Computed values

cubic La2O3 (Ia-3), interstitial Pt / r2SCAN meta-GGA (remark: the guest may have taken a host atom's site) / distance from the Pt atom to its nearest neighbour, La (charge -2) 2.66 Å
SiO$_{2}$(101) surface (α-cristobalite) bearing 4.9 OH/nm² as single silanols, reaction O-Fe(iPr-amd)* + HCOOH → O-Fe(O2CH)* + HiPr-amd (co-reactant's ligand exchange; following O-H* + Fe(iPr-amd)2 → O-Fe(iPr-amd)* + HiPr-amd; the grafted Fe is bonded to one O and one OH of the surface; iPr-amd = N,N'-diisopropylacetamidinato), 1.63 nm² cell / transition-state theory on r2SCAN+rVV10 (remark: this method missed its lab check on barriers; a lower path may exist; the products lie above the transition state) / log10 of the rate constant of crossing the barrier in s⁻¹ (from the adsorbed state, 100 °C) 11.2 / log10 of the rate constant of crossing the barrier in s⁻¹ (from the adsorbed state, 200 °C) 11.6 / log10 of the rate constant of crossing the barrier in s⁻¹ (from the adsorbed state, 300 °C) 11.9 / log10 of the rate constant of crossing the barrier in s⁻¹ (from the adsorbed state, 400 °C) 12.0
BiSbTe3 (P2/m), interstitial P, an ordered alloy / DD-RSH-CAM (remark: an unsure finite-size correction; a lower state may be missing; spin-orbit coupling matters here, and is left out; a charge may not be stable; this method missed its lab check) / transition level above valence band (+3/-1) 0.17 eV / transition level below conduction band (+3/-1) 0.30 eV
gaseous Pt(OH)(Me-amd), name: (N,N'-dimethylacetamidinato)(hydroxo)platinum / ωB97M-V without VV10//ωB97X-D3(BJ) / dipole moment 5.23 D
cyclo[C(CH(CH$_{3}$)$_{2}$)CHCHC(CH$_{3}$)(O)CHCH]_ad + O_ad → cyclo[C(C(CH$_{3}$)$_{2}$)CHCHC(CH$_{3}$)(O)CHCH]_ad + OH_ad on the (10-11) surface of Ru / RPBE//rev-vdW-DF2 (remark: a lower path, on which other bonds change too, may exist; only an estimate, as no saddle converged) / activation barrier from the separately adsorbed reactants 1.77 eV
the transition state in the aqueous cleavage of the Zr-O bond of Zr(OH)3-OZr(OH)3 (a cluster model of ZrO2) by water, 2 further explicit waters, in pure water, hydrolysis; at this point: Zr-O breaks / B3LYP-D4/C-PCM / Zr-O distance (bond to the leaving group) 3.420 Å / magnitude of the imaginary frequency 71 cm-1
bare In0.5Ga0.5As(110), O atom (bonded to C) of intact adsorbed CO, coverage 0.69 per nm² / r2SCAN ΔSCF on r2SCAN+rVV10 geometries (remark: its lab check passed, but had no case like this; the alloy is an ordered stand-in; less sure, as electrons probably drifted into a level that the hole pulls down) / core-level O 1s binding energy (from the vacuum level of the adsorbate-free surface, calibrated to one measured line) 539.13 eV
polar orthorhombic (Pca21) HfO2 with Er on 6.25% of the cation sites and compensating vacancies on 1.56% of the O sites, (001) film at -2% biaxial strain, one quasi-random Hf30Er2O63 cell, uniform polarization reversal with the polar and spacer layers swapping roles / r2SCAN+rVV10 (remark: 4f levels left out) / volume per cation site (at the transition state) 32.50 Å³ / calculated band gap (at the transition state) 4.21 eV
hydroxyl-terminated α-Al$_{2}$O$_{3}$(0001) at a bridging OH coverage of 15.3 nm⁻², O atom (in C10H14IrO4; bonded to C and Ir; O-C 1.28 Å, O-Ir 2.04 Å) of the adsorbed product of the step O-H* + Ir(acac)3 → O-Ir(acac)2* + Hacac, coverage 0.73 per nm² / r2SCAN on r2SCAN+rVV10 geometries (remark: the product may have lower forms) / Bader charge of O (ground state) -1.14 e / Bader charge of O (with the core hole, counting its charge) -0.70 e / adsorbate's gain of Bader electrons with the core hole (which overstates the charge transfer) 0.20
near-interfacial As-centered dangling bond in Al$_{2}$O$_{3}$-on-In$_{0.5}$Ga$_{0.5}$As(110) (back-bond atoms: 2 Ga, 1 In), 1.1 Å into the In0.5Ga0.5As from interface 2, the lower (110) face of In0.5Ga0.5As against Al2O3, total charge 0, reaction: As-H + H2O → As-OH + H2 / r2SCAN+rVV10 (remark: one path at one site in one model; an end point may not be fully relaxed; the path dips below its start; not checked against measurements) / energy of the initial state relative to the neutral passivated site alone and H2O in the gas -0.48 eV
silicon carbodiimide nitride (Si$_{2}$CN$_{4}$) (#41), point defect Ir$_{Si}$, with the pure elements as reservoirs / rev-vdW-DF2 with HSE06 band edges (remark: not checked against measurements) / formation energy with Fermi level in mid gap 6.92 eV / most stable charge with Fermi level in mid gap -1 e
boron-doped GaAs (F-43m) with a dopant concentration of 6.9×10²⁰ atoms/cm³ (3.12% of the gallium replaced), periodic array of neutral dopants, at the undoped r2SCAN lattice, no spin-orbit coupling / TASK on r2SCAN geometries (remark: not checked against measurements) / energy of the conduction valley at L relative to the band edge (undoped host) 0.337 eV / change on doping in the energy of the conduction valley at L relative to the band edge 0.086 eV
the transition state of the gas-phase ligand exchange Nb(CH3)3Cl2 + Zn(C2H5)2 → Nb(C2H5)(CH3)3Cl + Zn(C2H5)Cl, singlet path / ωB97X-D3(BJ) / Nb-Cl distance (breaking bond) 2.57 Å / Nb-Cl Mayer bond order (breaking bond) 0.62 / Zn-C distance (breaking bond) 2.27 Å / Zn-C Mayer bond order (breaking bond) 0.27 / Nb-C distance (forming bond) 2.32 Å / Nb-C Mayer bond order (forming bond) 0.80
amorphous mixed oxide of indium, gallium and zinc in the atomic proportions 5:1:3, Zn atom (bonded to 4 O; 2.45 Å from the defect) at interstitial H (charge +1; as a hydroxyl; nearest metals Zn at 2.4 Å, Zn at 2.5 Å, Zn at 2.5 Å, In at 2.6 Å and In at 2.7 Å) / LAK on r2SCAN geometries (remark: such values missed their lab check; a learned potential made the glass; the structure isn't a minimum in HSE06; includes a lasting rearrangement of the glass) / quadrupole coupling C_Q of ⁶⁷Zn -22.3 MHz
H-passivated Si(111), reaction GeH3SiH3(g) + H* → SiH3* + GeH4(g) (exchange with a surface group; the molecule's Si atom gives one of its own H atoms to the leaving group, and takes the surface's) at a surface Si atom, 1.15 nm² cell / r2SCAN+rVV10 (remark: not checked against measurements) / activation barrier (from the adsorbed state) 1.89 eV / transition-state energy (relative to the separated reactants) 1.69 eV / reverse barrier (from the adsorbed products) 2.00 eV / overall barrier (largest rise from any state to a later one, desorption included) 1.89 eV
an O vacancy holding one H in amorphous In-Sn oxide (In:Sn = 5:1), mean over sites / r2SCAN meta-GGA (remark: a learned potential made the glass; not checked against measurements; in r2SCAN it would probably ionise first at most sites) / lowest single-hop barrier (charge +1, H moves among the metals) 1.69 eV
near-interface Ga dangling bond (3 × N back bonds) with OH added, Si$_{3}$N$_{4}$ on polar GaN faces, 0.6 Å into the GaN from interface 1, the Ga face, (0001), of GaN against Si3N4 / r2SCAN meta-GGA (remark: one site in one model; its depth differs with its charge; this method missed its lab check) / O-H bond length (charge state 0) 0.979 Å / harmonic O-H stretch wavenumber (charge state 0) 3366 cm-1 / anharmonic O-H stretch wavenumber (charge state 0) 3075 cm-1 / harmonic O-D stretch wavenumber (charge state 0) 2450 cm-1 / anharmonic O-D stretch wavenumber (charge state 0) 2297 cm-1
fluorinated β-Ga$_{2}$O$_{3}$(010) slab with terminal F at 2.9 per nm² and bridging F at 8.7 per nm², surface Ga atom (bonded to 2 O and 2 F, and to Cl of the adsorbate; 1.2 Å below the adsorbate-free surface's top heavy atom; one of 2 alike) beside reacted SiMe3Cl (split into C3H9Si (on F) and Cl (on Ga)), coverage 0.73 per nm² / PBEsol ΔSCF on r2SCAN+rVV10 geometries (remark: its lab check passed, but had no case like this; the surface is metastable, as it has a lower form; its calibration, in a metal, may not carry over; other products may be lower) / core-level Ga 2p3/2 binding energy (from the vacuum level of the adsorbate-free surface, calibrated to one measured line) 1125.17 eV
amorphous mixed oxide of indium, gallium and zinc in the atomic proportions 2:3:1, O atom (of a hydroxyl; neighbours Ga at 1.91 Å (which has 5 O), In at 2.37 Å (6 O); H at 0.974 Å; 0.97 Å from the defect) at interstitial H (charge +1; as a hydroxyl; nearest metals Ga at 2.3 Å, Ga at 2.6 Å, In at 2.6 Å, In at 3.0 Å and Ga at 3.0 Å) / r2SCAN meta-GGA (remark: not checked against measurements; a learned potential made the glass; without the cell's charged background, about 0.2 eV higher per unit of positive charge; with the core hole its sign may differ) / initial-state O 1s binding-energy shift (relative to its element's mean in the defect-free film) 0.52 eV / initial-state O 1s binding-energy shift (relative to the same atom without the defect) 1.01 eV
CH$_{3}$CH$_{2}$OH* dissociation to CH$_{2}$CH$_{2}$OH* + H* on Cl/Mo(110) with 8.9 Cl atoms/nm², 1.12 nm² cell / RPBE//rev-vdW-DF2 (remark: the layer rearranges into a higher form than its reference, and a lower one may exist; the reactant is unbound in this method, so this means little) / activation barrier from the adsorbed reactant 2.64 eV
one scandium atom incorporated at the silicon lattice site 0.4 Å below the ScSi (010) surface terminated by scandium, axes c < a < b / r2SCAN+rVV10 on rescaled rev-vdW-DF2 geometries (remark: the same calculation in rev-vdW-DF2 missed its lab check on pure metals; run without spin, though it may be magnetic; reference state: run without spin, though it may be magnetic) / segregation energy (from the like site 5.4 Å deep, negative if this site is favored) -0.57 eV
hydroxylated m-HfO$_{2}$(-111) (2.3 terminal OH, 2.3 bridging OH and 2.3 H$_{2}$O per nm²), reaction O-H* + SiH3(NiPr2) → O-SiH3* + HNiPr2 (first ligand exchange), 1.31 nm² cell / RPBE//r2SCAN+rVV10 (remark: not checked against measurements; the by-product is still bonded) / reaction energy (from the separated reactants to the adsorbed products, before desorption) 0.77 eV / desorption energy of the gaseous product -0.28 eV
molybdenum monophosphide (MoP) (#187), boron hopping between interstitial positions, at the highest saddle for diffusion along [001], B next to 3 Mo and 3 P / r2SCAN meta-GGA / vibrational energy ħω of B in the fixed host (lower of two modes across the path) 72 meV / vibrational energy ħω of B in the fixed host (higher of two modes across the path) 72 meV
hydrogenated amorphous silicon, with 10% H (modelled as H12Si108), one Xe atom, at one cell's bottleneck, centred 1.38 Å from the nearest atom of the undisturbed glass, closest contact Xe to Si 2.67 Å / transition-state theory on r2SCAN+rVV10 (remark: not checked against measurements; a learned potential made the glass; bonds of the glass change; what the saddle joins is unconfirmed; the barrier is only a lower bound for its path; another electronic state may be lower; a lower path may be missing; uncertain by an order of magnitude or more; a real film may be far more permeable) / log10 of the permeability in mol/(m s Pa) (that cell's, dilute gas, 25 °C) -121.9 / log10 of the permeability in mol/(m s Pa) (that cell's, dilute gas, 200 °C) -82.2 / log10 of the permeability in mol/(m s Pa) (that cell's, dilute gas, 400 °C) -62.1